[Boltzmann equation in r²SCAN+U] Tl₂Ti₂GeMoO₁₀ in Pna2₁, temperature: 300: r2SCAN+U average phonon linewidth-to-frequency ratio at 300 K = 5.2 %, r2SCAN+U coherence fraction κC/(κP + κC) at 300 K = 72 %